r2SCAN predicts that Ti2Si5 [P-4m2] has a mass density of 3.74 g/cm3, a formation energy ΔE_cp relative to the most competing phases of 175 meV atom⁻¹, a cohesion energy of 4.97 eV/atom and a total density of states (TDOS) at E_F of 0.22 per eV per atom.

r2SCAN gives MnCuGe [F-43m] a V/N of 16.3 A^3/atom.

r2SCAN gives NiBe3O [P-4m2] a mass density of 4.29 g/cm3, a formation energy ΔE_cp relative to the most competing phases of 60 meV atom⁻¹, a cohesion energy of 5.12 eV/atom and a total density of states (TDOS) at E_F of 0.22 per eV per atom.

r²SCAN+rVV10 gives BaHgSnTe4(111) surface [Ama2] a γ_surf of 0.39 J m-2.

r2SCAN gives MoCo2Pt [I-4m2] a computed electronic band gap of 0.00 eV.

r2SCAN gives CaMnBeP2 [P3m1] a V/N of 17.8 A^3/atom.

r²SCAN+rVV10 predicts that SbAsTe2Se [R3m] has an E_f of -0.11 eV/atom.

r²SCAN+rVV10 predicts that Bi2Cu2O5 [Pbcm] has a mass density of 8.50 g/cm3, a formation energy ΔE_cp relative to the most competing phases of 33 meV atom⁻¹ and a cohesion energy of 4.16 eV/atom.

r²SCAN+rVV10 predicts that Ru2AgP3 [Cmc2_1] has a mass density of 7.55 g/cm3, a formation energy ΔE_cp relative to the most competing phases of 70 meV atom⁻¹, a cohesion energy of 5.03 eV/atom and a total density of states (TDOS) at E_F of 0.21 per eV per atom.

r2SCAN predicts that YMgZrN3 [Cmcm] has a V/N of 13.9 A^3/atom.

r2SCAN predicts that Li3Mn8Ga5 [Pm-3m] has an E_f of -0.17 eV/atom.

r²SCAN+rVV10 predicts that CuGe2Sb2 [P4/mmm] has an E_f of 0.22 eV/atom.

r2SCAN gives Hf4PtSi5 [C2/m] an E_f of -0.82 eV/atom.

r2SCAN gives La2CoN2 [I4/mmm] (remark: the magnetic order is undecided) an energy of the lowest non-ferromagnetic order relative to the ferromagnetic state of -1 meV per magnetic atom.

linear response in r²SCAN predicts that Th2NiC2 [I4/mmm] has a r2SCAN electron-phonon coupling strength of 0.19.

r2SCAN gives Zr2TiN4 [Cmc2_1] a mass density of 5.99 g/cm3, a formation energy ΔE_cp relative to the most competing phases of 42 meV atom⁻¹, a cohesion energy of 6.76 eV/atom and a total density of states (TDOS) at E_F of 0.02 per eV per atom.